r²SCAN predicts that Va_S (q = 0) in Rb₃Ac₂AuS₄ [P2₁/m] (S-rich regime) has a formation energy of 5.14 eV. r²SCAN gives Va_N (q = 0) in Zr₂₄RuW₇N₄₈ [Cm] (N-rich regime) a formation energy of -1.44 eV. r²SCAN gives Va_O (q = 0) in Li₂In₂W₃TeO₁₆ [P2] (O-rich regime) a formation energy of 2.22 eV. r²SCAN predicts that Va_N (q = 0) in Zr₃ReN₆ [Cmc2₁] (N-rich regime) has a formation energy of 1.48 eV. r²SCAN predicts that Va_O (q = 0) in Lu₂WO₆ [P321] (O-rich regime) has a formation energy of 5.99 eV. r²SCAN gives Va_Pt (q = 0) in L12 Pt₃Sn [Pm-3m] (Pt-rich regime) a formation energy of 0.59 eV. r2SCAN+rVV10 gives Va_Te (q = 0) in CsLa₂CuTeSe₃ [Cmcm] (Te-rich regime) a formation energy of 4.37 eV. r²SCAN predicts that Va_Se (q = 0) in Cs₃WAsSe₃ [Pnma] (Se-rich regime) has a formation energy of 3.19 eV.